DFT results

compound, space group, system, method, remark, static k value, experiment
barium aluminum niobate (Ba2AlNbO6), "Fm-3m, #225", -, DFT-PBE, -, 33, -
C2 Si1 Ti1, "P3m1, #156", "+2% equibiaxial strain in (0001), other strain components zero", DFT (LDA), doubtful, 20, -
3R-molybdenum disulfide, "R3m, #160", (0001) in-plane biaxial strain of +0.5%, PBE+D3(BJ), -, 13, "unstrained MoS2 (2H, P63/mmc): static permittivity = 15.4 (in the basal plane, infrared reflectivity)"
strontium hydride fluoride (SrHF), "F-43m, #216", (001) in-plane biaxial strain of -0.75%, DFT-PBEsol, -, 8, -
Al3 B1 N4, "P-43m, #215", -, DFT-PBEsol, -, 10, -
C2 Hf1 Si1, "R3m, #160", -, DFT-PBE, -, 17, -
Ga6P5As, P3m1, +2.25% shear strain between [0001] and [1-100], DFT-r2SCAN, -, 11, -
In1 N5 Sc4, "Immm, #71", -, DFT-PBEsol, doubtful, 47, -
greenockite (cadmium sulfide), -, "+1.5% equibiaxial strain in (0001), other strain components zero", DFT-PBE, doubtful, 11, unstrained CdS (P63mc): static permittivity = 9.4 (low frequency)
Ge1 O8 Si3, "Immm, #71", -, DFT-PBEsol, -, 12, -
alpha-LiFeO2-type lithium indium oxide, -, -, DFT-PBEsol, -, 23, -
wurtzite ZnS, P63mc, started as wurtzite, DFT-PBE, -, 9, "ZnS (phase not stated): static permittivity = 8 (impurity-activated phosphor, unexcited, approximate value)"
Tl3NbSe4, I-43m, -, DFT-PBEsol, -, 21, -
Mg3 S1 Se2, "P3m1, #156", -, DFT-PBEsol, -, 7, -
MgSiO3, Cm, -, DFT-PBEsol, -, 14, "MgSiO3 (enstatite, Pbca): static permittivity = 8.23"
rock salt rubidium bromide, -, (001) in-plane biaxial strain of +2%, DFT-PBEsol, -, 6, "unstrained RbBr (NaCl structure, Fm-3m): static permittivity = 4.9 (298 K)"